Compound, Case, Functional, Lowest optical phonon frequency at Γ (imaginary shown as negative) [cm-1]
phenacite-type Zn2GeO4, -3% uniaxial strain along [0001], HSE06, 68.06